First-principles data

At the HSE06 on r²SCAN geometries level, an In atom (bonded to 5 O at 2.12 to 2.21 Å) in amorphous In-Ga oxide (In:Ga = 1:2) (defect-free, quenched sample 8) (remark: such values missed their lab check, which had only other elements; a learned potential made the glass) shows a ¹¹⁵In nuclear quadrupole coupling constant (C_Q) of -181 MHz.

At the r2SCAN meta-GGA level, an In atom (bonded to 5 O and 1 H; to 5 O without the defect; 1.95 Å from the defect) at an O vacancy with one H 2.6 Å away (charge -1; as H on metal; the missing O was bonded to 3 In and 1 Zn; the metals nearest to the vacant site are Ga at 1.7 Å, In at 1.7 Å, In at 2.5 Å, In at 2.9 Å and Zn at 3.2 Å) in amorphous phase of In-Ga-Zn-O with 4:1:1 cation stoichiometry (remark: such values missed their lab check, which had only other elements; a learned potential made the glass; metals trap two of the electrons, and in HSE06 such forms are almost never as stable as charge +1) shows a ¹¹⁵In nuclear quadrupole coupling constant (C_Q) of 193 MHz and a quadrupolar asymmetry parameter ηQ of 0.69.

At the r2SCAN meta-GGA level, an In atom (bonded to 6 O at 2.12 to 2.32 Å) in amorphous oxide of In and Zn in the atomic ratio 5:1 (melt-quench model no. 5, without defects) (remark: such values missed their lab check, which had only other elements; a learned potential made the glass) shows a ¹¹⁵In nuclear quadrupole coupling constant (C_Q) of -144 MHz and a quadrupolar asymmetry parameter ηQ of 0.81.

According to LAK on r²SCAN geometries, an In atom (bonded to 5 O; 2.49 Å from the defect) at an O vacancy holding one H (charge +1; as H on metal; the missing O was bonded to 4 In; nearest metals In at 2.0 Å, In at 2.5 Å, In at 2.6 Å, In at 3.4 Å and In at 4.2 Å) in amorphous phase of In-Ga-Zn-O with 10:1:1 cation stoichiometry (remark: such values missed their lab check, which had only other elements; a learned potential made the glass; the sign means little, as η is near 1) has a ¹¹⁵In nuclear quadrupole coupling constant (C_Q) of -190 MHz.

According to r2SCAN meta-GGA, an In atom (bonded to 5 O; 3.07 Å from the defect) (the higher in coupling of 2 such) at interstitial H (charge -1; as H on metal; nearest metals Ga at 1.7 Å, Ga at 2.0 Å, In at 3.1 Å, In at 3.1 Å and In at 3.3 Å) in amorphous oxide of In and Ga in the atomic ratio 1:1 (remark: such values missed their lab check, which had only other elements; a learned potential made the glass; usually not the lowest form at this charge) has a ¹¹⁵In nuclear quadrupole coupling constant (C_Q) of 183 MHz and a quadrupolar asymmetry parameter ηQ of 0.71.

At the LAK on r²SCAN geometries level, an In atom (bonded to 6 O; 3.67 Å from the defect) at an O vacancy (charge 0; the missing O was bonded to 2 In and 2 Zn; nearest metals Zn at 1.5 Å, In at 1.9 Å, In at 2.0 Å, Zn at 2.9 Å and Zn at 3.5 Å) in amorphous In-Ga-Zn oxide (In:Ga:Zn = 5:1:3) (remark: such values missed their lab check, which had only other elements; a learned potential made the glass; the structure isn't a minimum in HSE06) shows a ¹¹⁵In nuclear quadrupole coupling constant (C_Q) of -239 MHz.

According to r2SCAN meta-GGA, an In atom (bonded to 6 O at 2.07 to 2.44 Å) in amorphous oxide of In and Zn in the atomic ratio 2:1 (melt-quench model no. 3, without defects) (remark: such values missed their lab check, which had only other elements; a learned potential made the glass) has a ¹¹⁵In nuclear quadrupole coupling constant (C_Q) of -178 MHz and a quadrupolar asymmetry parameter ηQ of 0.60.

According to HSE06 on r²SCAN geometries, an In atom (bonded to 4 O; to 5 O without the defect; 3.25 Å from the defect) at an O vacancy holding one H (charge -1; as H on metal; the missing O was bonded to 1 Ga and 2 Zn; nearest metals Zn at 1.4 Å, Ga at 1.8 Å, Zn at 2.0 Å, Zn at 3.4 Å and In at 3.6 Å) in amorphous phase of In-Ga-Zn-O with 1:1:4 cation stoichiometry (remark: such values missed their lab check, which had only other elements; a learned potential made the glass; it may ionize in a larger cell; metals trap two of the electrons, and in HSE06 such forms are almost never as stable as charge +1) has a ¹¹⁵In nuclear quadrupole coupling constant (C_Q) of 224 MHz.

At the HSE06 on r²SCAN geometries level, an In atom (bonded to 5 O; 3.70 Å from the defect) at interstitial H (charge +1; as a hydroxyl; nearest metals Zn at 2.4 Å, Zn at 2.4 Å, Zn at 2.5 Å, Zn at 2.6 Å and In at 2.8 Å) in amorphous oxide of In and Zn in the atomic ratio 1:2 (remark: such values missed their lab check, which had only other elements; a learned potential made the glass) shows a ¹¹⁵In nuclear quadrupole coupling constant (C_Q) of -210 MHz.

According to r2SCAN meta-GGA, an In atom (bonded to 6 O at 2.05 to 2.26 Å) in amorphous phase of In-Ga-Zn-O with 1:1:2 cation stoichiometry (melt-quench model no. 7, without defects) (remark: such values missed their lab check, which had only other elements; a learned potential made the glass) has a ¹¹⁵In nuclear quadrupole coupling constant (C_Q) of 190 MHz and a quadrupolar asymmetry parameter ηQ of 0.56.

At the HSE06 on r²SCAN geometries level, an In atom (bonded to 5 O; 3.05 Å from the defect) at an O vacancy holding one H (charge +1; as H on metal; the missing O was bonded to 2 In and 1 Ga; nearest metals Ga at 1.9 Å, In at 2.1 Å, In at 2.4 Å, Ga at 3.0 Å and In at 3.1 Å) in amorphous oxide of In and Ga in the atomic ratio 2:1 (remark: such values missed their lab check, which had only other elements; a learned potential made the glass) shows a ¹¹⁵In nuclear quadrupole coupling constant (C_Q) of -186 MHz.

According to r2SCAN meta-GGA, an In atom (with a share of the trapped electrons; neighbours O at 2.13, 2.14, 2.14, 2.19 and 2.38 Å; nearest metal Zn at 2.88 Å; 2.39 Å from the defect) at an O vacancy holding one H (charge -1; as H on metal; the missing O was bonded to 2 In, 1 Ga and 1 Zn; nearest metals In at 1.7 Å, Ga at 2.0 Å, In at 2.4 Å, Zn at 2.7 Å and Zn at 3.4 Å) in low-density non-crystalline InGaZnO4 (mass density 4.75 g/cm³) (remark: such values missed their lab check, which had only other elements; a learned potential made the glass; it may ionize in a larger cell; metals trap two of the electrons, and in HSE06 such forms are almost never as stable as charge +1) has a ¹¹⁵In nuclear quadrupole coupling constant (C_Q) of 171 MHz and a quadrupolar asymmetry parameter ηQ of 0.07.